Relaxed structures from a DFT study of these cases:
- C on N's site with added H near the interface of Al2O3 on GaN(0001)
- C on N's site near the interface of Al2O3 on GaN(0001)

They can include metastable forms and reference structures, such as a clean host or a free molecule. Learned potentials proposed many of the starting structures, and made any amorphous part.

A periodic cell (Al52CGa75H4N74O79, charge -1), relaxed in r2SCAN:
285
Lattice="11.4785 0 0 -0.4415 11.47 0 -0.3313 -0.3754 23.6772" pbc="T T T"
N 7.865 5.499 0.034
N 0.795 10.095 0.023
N 8.742 2.459 0.109
N 2.53 4.004 0.073
N 10.953 4.786 0.115
N 6.963 8.557 0.146
N 6.542 0.176 0.231
N 0.338 1.69 0.189
N 4.754 6.264 0.158
N 1.686 7.064 0.229
N 3.908 9.372 0.18
N 10.043 7.834 0.278
N 9.157 10.89 0.282
Ga 5.161 1.486 0.68
Ga 2.159 2.196 0.71
Ga 7.358 3.742 0.681
Ga 2.546 10.627 0.749
Ga 10.478 3.012 0.775
Ga 4.313 4.473 0.758
Ga 1.226 5.245 0.796
Ga 9.581 6.007 0.808
Ga 6.557 6.752 0.777
Ga 3.483 7.574 0.811
Ga 0.344 8.359 0.823
Ga 5.669 9.83 0.832
Ga 10.969 11.339 0.803
Ga 8.303 0.734 0.856
Ga 8.687 9.082 0.889
N 5.186 1.446 2.665
N 2.115 2.2 2.673
N 10.502 2.974 2.72
N 7.397 3.733 2.675
N 4.308 4.494 2.713
N 1.228 5.253 2.713
N 6.536 6.789 2.73
N 3.451 7.567 2.725
N 0.349 8.342 2.736
N 2.541 10.621 2.707
N 10.954 11.379 2.739
N 8.289 0.696 2.778
N 9.619 6.019 2.752
N 8.724 9.094 2.806
N 5.651 9.859 2.762
Ga 3.431 0.933 3.349
Ga 5.639 3.222 3.34
Ga 6.508 0.187 3.373
Ga 0.355 1.7 3.364
Ga 8.729 2.489 3.376
Ga 2.543 3.984 3.369
Ga 10.956 4.755 3.395
Ga 7.848 5.505 3.367
Ga 4.759 6.284 3.367
Ga 1.675 7.045 3.423
Ga 10.073 7.81 3.399
Ga 6.958 8.571 3.411
Ga 3.868 9.347 3.38
Ga 0.794 10.104 3.409
Ga 9.182 10.886 3.403
N 6.521 0.188 5.32
N 3.427 0.925 5.306
N 0.343 1.696 5.321
N 8.735 2.467 5.33
N 5.645 3.224 5.299
N 2.546 3.952 5.323
N 10.931 4.726 5.345
N 7.861 5.515 5.317
N 4.791 6.287 5.316
N 10.039 7.821 5.344
N 3.888 9.369 5.327
N 0.771 10.13 5.349
N 9.18 10.887 5.35
C 1.665 7.04 5.352
N 6.964 8.593 5.352
Ga 5.183 1.448 5.948
Ga 4.307 4.508 5.922
Ga 11.389 -0.08 5.994
Ga 8.287 0.684 5.964
Ga 2.106 2.191 5.974
Ga 10.505 2.962 5.981
Ga 7.407 3.741 5.953
Ga 1.233 5.277 5.984
Ga 9.629 6.028 5.962
Ga 6.541 6.794 5.952
Ga 3.415 7.559 5.951
Ga 0.361 8.306 5.985
Ga 8.742 9.094 5.977
Ga 5.634 9.874 5.962
Ga 2.542 10.612 5.97
N 8.292 0.67 7.92
N 5.175 1.451 7.9
N 2.097 2.193 7.941
N 10.515 2.948 7.948
N 7.414 3.739 7.907
N 4.313 4.511 7.874
N 9.612 6.021 7.921
N 6.548 6.813 7.902
N 3.447 7.579 7.93
N 8.761 9.094 7.932
N 5.635 9.886 7.914
N 2.533 10.626 7.928
N -0.077 -0.091 7.956
N 1.214 5.24 7.992
N 0.334 8.326 7.969
Ga 8.736 2.452 8.543
Ga 5.632 3.236 8.502
Ga 2.571 3.974 8.543
Ga 4.772 6.301 8.49
Ga 1.678 7.055 8.546
Ga 6.977 8.617 8.515
Ga 3.865 9.362 8.543
Ga 6.511 0.204 8.556
Ga 3.422 0.926 8.581
Ga 0.349 1.67 8.628
Ga 10.907 4.747 8.58
Ga 7.849 5.529 8.555
Ga 10.066 7.791 8.586
Ga 0.788 10.084 8.614
Ga 9.194 10.88 8.578
N 5.632 3.254 10.435
N 4.785 6.317 10.42
N 6.488 0.251 10.508
N 3.4 0.926 10.544
N 8.738 2.452 10.485
N 2.605 3.971 10.514
N 7.815 5.533 10.524
N 10.065 7.753 10.549
N 6.989 8.666 10.453
N 3.855 9.38 10.492
N 9.216 10.889 10.531
N 0.346 1.638 10.633
N 10.871 4.743 10.564
N 1.698 7.03 10.56
N 0.803 10.026 10.587
Ga 7.392 3.72 11.049
Ga 1.225 5.218 10.991
Ga 10.474 2.929 11.14
Ga 4.377 4.557 11.069
Ga 6.512 6.869 11.068
Ga 3.487 7.586 11.078
Ga 8.773 9.11 11.09
Ga 5.633 9.924 11.059
Ga 8.279 0.669 11.178
Ga 5.146 1.522 11.168
Ga 2.124 2.214 11.204
Ga 0.342 8.237 11.241
Ga 2.539 10.614 11.21
Ga 9.535 6.019 11.273
Ga -0.511 11.274 11.296
H 8.308 0.618 12.713
O 1.102 5.03 12.833
O 6.582 7.383 12.837
O 4.797 1.935 12.949
O 7.316 3.376 12.879
O 4.767 4.778 12.921
O 3.88 7.511 12.888
O 9.071 8.97 12.926
O 5.346 9.998 12.881
O 1.835 2.454 13.05
O 10.394 3.003 13.085
O 9.03 6.135 13.139
O -0.251 10.715 13.098
O 2.561 10.847 13.102
O 0.223 7.862 13.167
Al 5.602 3.313 13.743
Al 8.14 7.676 13.659
Al 0.509 3.592 13.784
Al 5.295 8.381 13.801
Al 8.728 2.906 13.882
Al 4.022 6.071 13.915
Al 0.834 6.382 13.927
Al 4.175 10.892 13.932
Al 10.569 9.207 14.063
Al 1.131 11.152 14.303
Al 2.837 2.411 14.533
O 8.645 1.336 14.753
O -0.294 5.243 14.825
O 2.42 6.204 14.761
Al 9.337 5.74 14.913
O 6.964 8.621 14.855
O 5.524 0.471 15.017
O 4.114 3.601 15.002
O 4.25 9.42 14.971
O 5.078 6.856 15.063
O 9.647 7.628 15.106
O 0.408 0.798 15.161
O 3.028 0.763 15.238
O 6.642 2.981 15.232
O 8.974 4.018 15.185
O 0.714 9.644 15.237
O 9.44 10.247 15.219
Al 10.138 0.504 15.361
O 1.35 3.16 15.364
Al 7.014 1.178 15.591
O 7.524 5.941 15.657
Al 7.958 9.641 15.943
Al 6.497 7.319 16.124
Al 7.459 4.222 16.292
Al 4.487 0.847 16.503
Al 2.414 6.493 16.509
Al 0.618 1.97 16.628
Al -0.165 5.057 16.627
O 7.247 11.094 16.556
Al 4.346 3.968 16.729
Al 4.065 9.159 16.66
O 10.319 1.427 16.843
O 2.577 8.221 16.845
O 0.746 6.477 16.922
Al 0.977 9.124 16.892
O 9.726 5.827 16.959
Al 9.621 7.614 17.02
O 7.969 8.273 17.084
O 6.142 1.442 17.21
O 3.813 2.376 17.292
O 5.324 8.057 17.347
O 5.923 4.527 17.375
O 3.234 5.223 17.413
O 10.77 8.906 17.436
O -0.034 3.543 17.504
O 3.972 10.755 17.457
O 8.503 3.819 17.773
Al 9.568 2.463 18.024
Al 7.145 0.372 18.078
O 1.491 1.387 18.106
O 1.557 9.867 18.476
Al 9.06 5.363 18.694
O 8.491 1.195 18.758
Al 3.32 2.333 18.988
O 9.696 7.229 19
Al 5.07 7.682 19.064
Al 10.263 9.303 19.122
Al 1.526 -0.012 19.207
Al 5.896 4.645 19.207
O 5.902 10.8 19.25
O 2.133 3.681 19.333
O 8.672 10.126 19.339
O -0.636 11.019 19.316
Al 0.31 3.47 19.384
O 10.711 4.964 19.435
Al 2.928 5.325 19.372
O 4.648 6.015 19.418
O 3.744 8.817 19.415
Al 4.085 10.659 19.357
O 10.563 2.197 19.506
O 1.679 6.647 19.463
O 3.393 0.61 19.59
Al 1.942 8.452 19.649
Al 9.856 0.503 19.678
O 4.815 3.276 19.674
O 7.539 5.215 19.703
Al -0.193 6.668 19.81
O 6.498 8.099 19.932
Al 7.108 9.692 19.864
O 0.115 8.503 20.073
O 1.579 -0.27 21.133
O 6.732 2.086 21.339
O 0.539 3.631 21.303
O 3.049 5.132 21.294
O 3.975 10.627 21.317
O 9.317 0.629 21.409
O 3.401 2.288 21.537
O 5.809 4.776 21.521
O 10.778 6.317 21.546
O 2.04 8.662 21.464
Al 5.244 2.942 21.568
O 8.963 3.857 21.572
O 7.239 9.763 21.632
Al 3.163 0.461 21.685
Al 7.606 5.135 21.657
O 8.018 6.925 21.717
O 4.826 7.646 21.733
O 10.02 9.266 21.723
Al 0.475 9.601 21.765
Al 8.346 2.134 21.902
Al 2.235 3.645 21.873
Al 10.607 4.519 21.92
Al 6.629 8.072 21.892
Al 4.479 5.898 21.981
Al 3.665 9.01 22.012
Al 9.627 7.527 22.136
Al 8.762 10.48 22.146
H -0.013 1.293 22.845
H 6.245 -0.227 22.888
H 1.353 6.713 22.886
N 3.094 0.514 23.65
N 5.261 2.868 23.645

A periodic cell (Al52CGa75H4N74O79, net moment 1 μB), relaxed in r2SCAN:
285
Lattice="11.4785 0 0 -0.4415 11.47 0 -0.3313 -0.3754 23.6772" pbc="T T T"
N 7.865 5.496 0.037
N 0.799 10.088 0.03
N 8.742 2.456 0.108
N 2.531 4 0.067
N 10.95 4.782 0.11
N 6.544 0.174 0.231
N 0.339 1.685 0.189
N 4.757 6.261 0.156
N 1.691 7.058 0.229
N 6.969 8.553 0.15
N 3.913 9.371 0.178
N 10.049 7.83 0.287
N 9.159 10.886 0.285
Ga 5.163 1.485 0.672
Ga 2.161 2.194 0.699
Ga 7.357 3.738 0.673
Ga 4.313 4.469 0.746
Ga 2.55 10.626 0.74
Ga 10.477 3.007 0.765
Ga 1.225 5.236 0.777
Ga 9.581 6.001 0.801
Ga 6.559 6.749 0.769
Ga 3.491 7.575 0.793
Ga 0.351 8.352 0.818
Ga 5.675 9.829 0.823
Ga 10.972 11.333 0.798
Ga 8.305 0.731 0.85
Ga 8.691 9.08 0.887
N 5.188 1.445 2.664
N 2.114 2.199 2.67
N 10.502 2.967 2.717
N 7.396 3.73 2.675
N 4.305 4.494 2.711
N 1.224 5.245 2.703
N 6.535 6.788 2.731
N 3.457 7.571 2.716
N 0.362 8.329 2.749
N 2.545 10.622 2.707
N 10.96 11.368 2.742
N 8.293 0.69 2.777
N 9.617 6.014 2.753
N 8.734 9.087 2.811
N 5.658 9.858 2.76
Ga 3.434 0.937 3.34
Ga 5.637 3.221 3.331
Ga 4.759 6.282 3.349
Ga 6.511 0.189 3.366
Ga 0.355 1.695 3.356
Ga 8.727 2.485 3.369
Ga 2.541 3.979 3.353
Ga 10.949 4.745 3.381
Ga 7.843 5.5 3.359
Ga 1.697 7.023 3.373
Ga 10.077 7.799 3.389
Ga 6.963 8.569 3.403
Ga 3.876 9.355 3.363
Ga 0.803 10.101 3.402
Ga 9.184 10.883 3.398
N 6.522 0.195 5.316
N 3.423 0.944 5.302
N 0.342 1.688 5.317
N 8.727 2.465 5.326
N 5.632 3.237 5.295
N 2.526 3.978 5.317
N 10.908 4.716 5.338
N 7.84 5.52 5.313
N 4.747 6.306 5.309
C 1.668 7.02 5.322
N 10.076 7.804 5.345
N 6.974 8.591 5.348
N 3.895 9.393 5.319
N 9.187 10.88 5.349
N 0.787 10.11 5.351
Ga 5.184 1.457 5.948
Ga 4.295 4.513 5.924
Ga 11.388 -0.081 6
Ga 8.287 0.683 5.965
Ga 2.096 2.2 5.977
Ga 10.492 2.947 5.983
Ga 7.398 3.74 5.953
Ga 1.177 5.252 5.995
Ga 9.608 6.017 5.968
Ga 6.526 6.803 5.953
Ga 3.432 7.626 5.961
Ga 0.344 8.341 6.043
Ga 8.749 9.094 5.981
Ga 5.649 9.888 5.963
Ga 2.551 10.639 5.976
N 8.291 0.667 7.918
N 5.172 1.454 7.896
N 2.092 2.198 7.938
N 10.511 2.946 7.946
N 7.409 3.739 7.904
N 4.305 4.515 7.87
N 9.603 6.02 7.92
N 6.538 6.816 7.896
N 3.432 7.586 7.917
N 8.764 9.089 7.929
N 5.633 9.887 7.91
N 2.532 10.632 7.927
N -0.076 -0.096 7.954
N 1.202 5.246 7.982
N 0.336 8.324 7.979
Ga 8.731 2.45 8.547
Ga 5.628 3.238 8.505
Ga 2.565 3.977 8.547
Ga 4.765 6.302 8.492
Ga 6.974 8.618 8.52
Ga 6.509 0.208 8.56
Ga 3.421 0.935 8.587
Ga 0.345 1.67 8.635
Ga 10.895 4.742 8.591
Ga 7.838 5.527 8.56
Ga 1.677 7.049 8.573
Ga 10.056 7.783 8.602
Ga 3.865 9.372 8.552
Ga 0.793 10.093 8.632
Ga 9.193 10.879 8.585
N 5.627 3.257 10.432
N 4.778 6.322 10.414
N 6.484 0.254 10.508
N 3.397 0.928 10.542
N 8.735 2.452 10.485
N 2.599 3.975 10.509
N 7.81 5.535 10.522
N 6.986 8.668 10.451
N 3.852 9.38 10.49
N 9.215 10.887 10.531
N 0.342 1.637 10.631
N 10.868 4.743 10.565
N 1.695 7.03 10.563
N 10.064 7.752 10.552
N 0.801 10.024 10.591
Ga 1.221 5.216 11.004
Ga 10.47 2.927 11.148
Ga 7.388 3.721 11.052
Ga 4.373 4.56 11.072
Ga 6.507 6.871 11.073
Ga 3.486 7.589 11.089
Ga 8.77 9.112 11.099
Ga 5.632 9.926 11.066
Ga 8.276 0.67 11.183
Ga 5.142 1.525 11.173
Ga 2.121 2.215 11.207
Ga 2.538 10.616 11.216
Ga 9.53 6.019 11.283
Ga 0.338 8.237 11.256
Ga -0.514 11.274 11.307
H 8.309 0.61 12.716
O 1.103 5.031 12.837
O 6.583 7.389 12.836
O 4.784 1.945 12.949
O 7.315 3.372 12.877
O 4.772 4.784 12.915
O 3.88 7.511 12.891
O 9.072 8.968 12.928
O 5.338 10.001 12.882
O 1.833 2.454 13.046
O 10.394 3.004 13.086
O 9.03 6.134 13.139
O -0.251 10.713 13.1
O 2.558 10.841 13.098
O 0.224 7.858 13.165
Al 5.603 3.316 13.745
Al 8.14 7.676 13.666
Al 0.51 3.592 13.791
Al 5.295 8.385 13.809
Al 8.726 2.906 13.888
Al 4.026 6.07 13.919
Al 0.838 6.382 13.937
Al 4.169 10.897 13.941
Al 10.569 9.205 14.074
Al 1.132 11.146 14.309
Al 2.847 2.406 14.523
O 8.651 1.334 14.752
O -0.29 5.239 14.828
O 2.426 6.202 14.762
Al 9.34 5.739 14.917
O 6.965 8.624 14.856
O 5.533 0.475 15.013
O 4.118 3.607 14.995
O 4.251 9.423 14.975
O 5.082 6.86 15.064
O 9.65 7.628 15.105
O 0.416 0.791 15.174
O 3.042 0.753 15.223
O 6.648 2.982 15.228
O 8.975 4.02 15.187
O 0.714 9.632 15.235
O 9.442 10.249 15.222
Al 10.143 0.506 15.368
O 1.36 3.152 15.359
Al 7.022 1.178 15.593
O 7.529 5.946 15.653
Al 7.959 9.644 15.946
Al 6.501 7.321 16.128
Al 7.46 4.225 16.291
Al 4.497 0.847 16.501
Al 2.42 6.498 16.51
Al 0.625 1.979 16.633
Al -0.158 5.07 16.632
O 7.252 11.098 16.56
Al 4.343 3.97 16.725
Al 4.071 9.163 16.664
O 10.323 1.447 16.84
O 2.587 8.222 16.848
O 0.744 6.504 16.903
Al 0.977 9.108 16.892
O 9.73 5.83 16.962
Al 9.622 7.616 17.023
O 7.97 8.275 17.085
O 6.146 1.446 17.209
O 3.813 2.375 17.281
O 5.921 4.531 17.369
O 3.228 5.221 17.415
O 5.328 8.059 17.351
O 10.769 8.909 17.437
O -0.008 3.56 17.508
O 3.977 10.759 17.46
O 8.502 3.823 17.774
Al 9.556 2.461 18.029
Al 7.144 0.373 18.081
O 1.504 1.395 18.114
O 1.557 9.862 18.475
Al 9.06 5.364 18.696
O 8.491 1.192 18.763
Al 3.305 2.326 18.972
O 9.699 7.23 19.004
Al 5.073 7.682 19.066
Al 10.267 9.305 19.12
Al 1.53 -0.016 19.206
Al 5.893 4.642 19.199
O 2.135 3.68 19.347
O 5.904 10.8 19.253
O -0.632 11.023 19.313
Al 0.31 3.472 19.383
O 10.705 4.963 19.449
Al 2.927 5.325 19.372
O 4.648 6.015 19.423
O 3.747 8.817 19.424
O 8.678 10.127 19.353
Al 4.09 10.659 19.359
O 10.562 2.2 19.503
O 1.674 6.646 19.459
O 3.393 0.608 19.595
Al 1.944 8.451 19.649
Al 9.86 0.504 19.681
O 4.811 3.273 19.668
O 7.535 5.215 19.703
Al -0.194 6.67 19.815
O 6.501 8.098 19.937
Al 7.111 9.693 19.868
O 0.116 8.507 20.08
O 1.581 -0.275 21.137
O 6.729 2.078 21.341
O 0.536 3.624 21.306
O 3.045 5.137 21.297
O 3.98 10.628 21.32
O 9.323 0.629 21.414
O 3.407 2.286 21.545
O 5.809 4.769 21.525
O 2.042 8.655 21.468
Al 5.241 2.938 21.553
O 8.958 3.854 21.573
Al 7.604 5.132 21.648
O 10.784 6.319 21.555
O 7.24 9.761 21.638
Al 3.166 0.46 21.677
O 8.021 6.921 21.724
O 4.832 7.644 21.739
O 10.024 9.263 21.737
Al 0.477 9.595 21.761
Al 8.345 2.131 21.897
Al 2.236 3.642 21.859
Al 10.604 4.517 21.907
Al 6.633 8.07 21.889
Al 4.482 5.895 21.973
Al 3.669 9.009 22.003
Al 9.629 7.526 22.14
Al 8.764 10.478 22.145
H -0.013 1.286 22.845
H 6.248 -0.228 22.887
H 1.353 6.712 22.886
N 3.096 0.512 23.65
N 5.263 2.865 23.648

A periodic cell (Al52CGa75H4N74O79, charge +1), relaxed in r2SCAN:
285
Lattice="11.4785 0 0 -0.4415 11.47 0 -0.3313 -0.3754 23.6772" pbc="T T T"
N 7.861 5.497 0.038
N 0.798 10.09 0.029
N 8.739 2.458 0.105
N 2.529 4.001 0.062
N 10.947 4.783 0.104
N 6.966 8.554 0.149
N 6.542 0.175 0.228
N 0.337 1.686 0.185
N 4.754 6.262 0.154
N 1.688 7.06 0.225
N 3.91 9.372 0.174
N 10.045 7.83 0.286
N 9.157 10.888 0.282
Ga 5.16 1.486 0.662
Ga 2.16 2.195 0.687
Ga 7.353 3.738 0.663
Ga 4.31 4.469 0.735
Ga 2.549 10.628 0.73
Ga 8.302 0.733 0.841
Ga 10.475 3.009 0.754
Ga 1.222 5.237 0.766
Ga 9.578 6.001 0.79
Ga 6.556 6.75 0.76
Ga 3.487 7.576 0.784
Ga 0.348 8.354 0.805
Ga 5.672 9.83 0.814
Ga 10.97 11.335 0.787
Ga 8.688 9.082 0.877
N 5.188 1.444 2.661
N 2.113 2.2 2.665
N 10.502 2.966 2.712
N 7.396 3.728 2.672
N 4.304 4.493 2.706
N 1.223 5.248 2.699
N 9.616 6.013 2.75
N 6.533 6.788 2.728
N 3.452 7.57 2.713
N 0.357 8.333 2.741
N 2.545 10.621 2.705
N 10.96 11.369 2.737
N 8.293 0.69 2.773
N 8.732 9.088 2.807
N 5.657 9.858 2.756
Ga 3.435 0.937 3.332
Ga 0.356 1.696 3.348
Ga 5.638 3.22 3.322
Ga 2.542 3.98 3.343
Ga 4.758 6.279 3.34
Ga 6.511 0.188 3.358
Ga 8.728 2.484 3.361
Ga 10.95 4.743 3.374
Ga 7.842 5.497 3.35
Ga 1.69 7.026 3.374
Ga 10.074 7.797 3.378
Ga 6.962 8.568 3.394
Ga 3.877 9.352 3.358
Ga 0.804 10.102 3.392
Ga 9.184 10.883 3.389
N 6.522 0.195 5.311
N 3.422 0.946 5.297
N 0.343 1.687 5.312
N 8.728 2.466 5.321
N 5.632 3.236 5.288
N 2.527 3.981 5.31
N 10.913 4.717 5.334
N 7.839 5.519 5.307
N 4.752 6.302 5.301
C 1.673 7.024 5.319
N 10.071 7.803 5.338
N 6.974 8.592 5.342
N 3.896 9.388 5.317
N 0.788 10.107 5.344
N 9.188 10.88 5.343
Ga 5.183 1.458 5.946
Ga 4.295 4.514 5.922
Ga 11.385 -0.079 5.999
Ga 8.285 0.686 5.963
Ga 2.092 2.201 5.976
Ga 10.49 2.949 5.983
Ga 7.397 3.74 5.95
Ga 1.18 5.262 5.999
Ga 9.606 6.017 5.967
Ga 6.527 6.806 5.951
Ga 3.425 7.618 5.962
Ga 0.339 8.338 6.031
Ga 8.745 9.1 5.98
Ga 5.648 9.891 5.962
Ga 2.551 10.639 5.975
N -0.072 -0.098 7.949
N 8.296 0.665 7.913
N 5.175 1.452 7.89
N 2.094 2.197 7.933
N 10.514 2.943 7.941
N 7.413 3.737 7.897
N 4.307 4.515 7.864
N 9.605 6.017 7.915
N 6.542 6.815 7.89
N 3.438 7.587 7.916
N 8.768 9.088 7.923
N 5.638 9.886 7.905
N 2.535 10.631 7.922
N 1.203 5.244 7.979
N 0.339 8.322 7.965
Ga 8.735 2.448 8.549
Ga 5.632 3.236 8.504
Ga 4.77 6.297 8.494
Ga 6.978 8.614 8.523
Ga 6.514 0.206 8.56
Ga 3.426 0.934 8.589
Ga 0.35 1.669 8.64
Ga 2.571 3.974 8.551
Ga 10.898 4.739 8.596
Ga 7.841 5.523 8.563
Ga 1.683 7.046 8.578
Ga 10.06 7.777 8.604
Ga 3.87 9.369 8.554
Ga 0.799 10.089 8.633
Ga 9.197 10.877 8.587
N 5.631 3.256 10.425
N 4.783 6.321 10.411
N 6.99 8.667 10.447
N 6.489 0.252 10.501
N 3.4 0.927 10.538
N 8.739 2.449 10.481
N 2.602 3.974 10.506
N 7.814 5.533 10.519
N 10.068 7.75 10.547
N 3.856 9.38 10.486
N 9.221 10.885 10.527
N 0.346 1.635 10.628
N 10.87 4.741 10.562
N 1.699 7.029 10.558
N 0.805 10.021 10.586
Ga 1.222 5.216 11.008
Ga 7.39 3.72 11.054
Ga 4.377 4.558 11.076
Ga 6.511 6.87 11.079
Ga 3.49 7.59 11.092
Ga 8.773 9.111 11.104
Ga 5.636 9.927 11.07
Ga 8.279 0.669 11.184
Ga 5.147 1.525 11.172
Ga 2.124 2.214 11.213
Ga 10.472 2.926 11.155
Ga 2.541 10.616 11.22
Ga 9.533 6.017 11.29
Ga 0.341 8.237 11.264
Ga -0.511 11.274 11.312
H 8.316 0.595 12.715
O 1.104 5.034 12.835
O 6.589 7.393 12.836
O 4.79 1.944 12.939
O 7.318 3.368 12.871
O 4.78 4.785 12.911
O 3.887 7.512 12.887
O 9.078 8.966 12.925
O 5.338 10.005 12.88
O 1.834 2.458 13.045
O 10.394 3.006 13.083
O 9.034 6.132 13.137
O -0.246 10.714 13.098
O 2.559 10.839 13.094
O 0.228 7.856 13.161
Al 5.604 3.313 13.746
Al 8.145 7.676 13.674
Al 0.508 3.599 13.796
Al 5.3 8.39 13.813
Al 8.725 2.907 13.892
Al 4.034 6.07 13.918
Al 0.843 6.383 13.942
Al 4.167 10.903 13.943
Al 10.573 9.206 14.082
Al 1.136 11.144 14.315
Al 2.842 2.406 14.528
O 8.654 1.331 14.745
O -0.284 5.234 14.825
O 2.434 6.201 14.757
Al 9.345 5.738 14.919
O 6.968 8.628 14.855
O 5.537 0.481 15.009
O 4.12 3.605 14.988
O 4.253 9.428 14.972
O 5.087 6.864 15.061
O 9.651 7.629 15.1
O 3.047 0.747 15.214
O 0.42 0.787 15.182
O 6.655 2.983 15.222
O 8.979 4.021 15.187
O 0.712 9.624 15.23
O 9.443 10.251 15.22
Al 10.146 0.509 15.372
O 1.362 3.151 15.358
Al 7.026 1.179 15.591
O 7.533 5.95 15.649
Al 7.96 9.648 15.947
Al 6.504 7.324 16.129
Al 7.46 4.229 16.287
Al 4.502 0.849 16.498
Al 2.428 6.504 16.504
Al 0.625 1.988 16.638
Al -0.149 5.08 16.632
O 7.254 11.103 16.561
Al 4.34 3.972 16.719
Al 4.076 9.168 16.663
O 10.322 1.463 16.838
O 2.596 8.225 16.846
O 0.745 6.528 16.878
Al 0.976 9.092 16.887
O 9.735 5.831 16.959
Al 9.621 7.616 17.023
O 7.97 8.277 17.084
O 6.147 1.452 17.206
O 3.809 2.376 17.27
O 5.33 8.062 17.35
O 5.918 4.535 17.359
O 3.223 5.22 17.412
O 10.765 8.911 17.433
O 0.009 3.574 17.51
O 3.98 10.763 17.459
O 8.498 3.828 17.773
Al 9.544 2.462 18.031
Al 7.139 0.376 18.08
O 1.51 1.405 18.12
O 1.555 9.858 18.47
Al 9.058 5.367 18.695
O 8.487 1.191 18.765
Al 3.29 2.322 18.957
O 9.696 7.226 19.002
Al 5.072 7.683 19.063
Al 10.269 9.314 19.113
Al 1.531 -0.017 19.201
Al 5.889 4.642 19.187
O 5.904 10.8 19.252
O -0.631 11.029 19.305
Al 0.309 3.472 19.38
O 2.135 3.681 19.357
Al 2.923 5.327 19.368
O 4.646 6.016 19.422
O 1.667 6.647 19.45
O 3.747 8.818 19.429
O 8.681 10.128 19.361
Al 4.091 10.66 19.357
O 10.557 2.204 19.498
O 10.699 4.962 19.461
O 3.392 0.608 19.597
Al 1.941 8.451 19.645
Al 9.861 0.507 19.68
O 4.807 3.273 19.66
O 7.529 5.216 19.7
Al -0.199 6.673 19.816
O 6.5 8.098 19.937
Al 7.11 9.693 19.865
O 0.111 8.511 20.078
O 1.579 -0.276 21.135
O 6.724 2.074 21.343
O 0.532 3.618 21.307
O 3.039 5.143 21.297
O 3.981 10.63 21.322
O 9.325 0.633 21.415
O 3.409 2.287 21.548
Al 5.236 2.937 21.536
O 5.804 4.766 21.527
O 2.039 8.652 21.467
O 8.951 3.855 21.571
Al 7.598 5.131 21.635
O 10.785 6.323 21.558
O 7.237 9.762 21.638
Al 3.165 0.461 21.666
O 8.019 6.919 21.725
O 4.832 7.644 21.742
O 10.024 9.264 21.743
Al 2.234 3.642 21.845
Al 0.475 9.594 21.753
Al 8.341 2.131 21.889
Al 10.6 4.519 21.892
Al 6.631 8.07 21.881
Al 4.479 5.896 21.965
Al 3.667 9.008 21.993
Al 9.626 7.527 22.134
Al 8.762 10.479 22.137
H -0.016 1.288 22.84
H 6.246 -0.227 22.883
H 1.352 6.713 22.882
N 3.094 0.512 23.648
N 5.261 2.865 23.649
